Simulation summary

Q: What does harmonic transition-state theory on rev-vdW-DF2 give for the reaction Ir(C2H4)2(Cp)* → Ir(C2H4)(Cp)* + C2H4* on Ir(211) precovered with 7.7 NH per nm² (1.82 nm² cell) (remark: this method missed its lab check on clean surfaces' barriers; the barrier may be too high, as the path starts above the reactants' lowest state; DFT didn't follow the whole path; may be too fast, as any rise to the separated fragments isn't counted)?
A: The log10 of the probability of reaction per impinging gas molecule at 300 °C, provided the layer does not block it is -2.6.

Q: What does harmonic transition-state theory on RPBE//rev-vdW-DF2 give for the bond-breaking step CH$_{3}$CH$_{2}$I* → CH$_{3}$CHI* + hydrogen adatom on rhodium (111) with a preadsorbed CH$_{2}$CHCH$_{2}$ density of 3.0 nm⁻² (supercell area of 1.01 nm²) (remark: the barrier may be too high, as the path starts above the reactants' lowest state; any barrier to entering the layer is left out)?
A: The log10 of the probability of reaction per impinging gas molecule at 300 °C, provided the layer does not block it is -18.6.

Task: estimate the harmonic transition-state theory on r2SCAN+rVV10//rev-vdW-DF2 result for the dissociation of adsorbed Mo(CH$_{2}$CHCHCH$_{2}$)$_{3}$ into adsorbed Mo(CH$_{2}$CHCHCH$_{2}$)$_{2}$(CH$_{2}$CHCCH$_{2}$) and H on O-precovered Mo(110) (11.4 O atoms per nm²) (supercell area of 1.75 nm²) (remark: the same calculation in rev-vdW-DF2 missed its lab check on clean surfaces' barriers; the layer has a lower arrangement that the search missed; the barrier may be far too high, as the path may not begin at the reactant's lowest pose; the layer rearranges into a higher form than its reference, and a lower one may exist; any barrier to entering the layer is left out; may be too fast, as any rise to the separated fragments isn't counted).
Answer: log10 of the probability of reaction per impinging gas molecule at 300 °C, provided the layer does not block it 0.0

Q: What does harmonic transition-state theory on r2SCAN+rVV10//rev-vdW-DF2 give for the reaction CH3OH* → CH2OH* + H* on Ru(10-15) precovered with 1.2 chd per nm² (1.69 nm² cell, chd: 1,3-cyclohexadiene) (remark: the same calculation in rev-vdW-DF2 missed its lab check on clean surfaces' barriers; any barrier to entering the layer is left out)?
A: The log10 of the probability of reaction per impinging gas molecule at 300 °C, provided the layer does not block it is -0.1.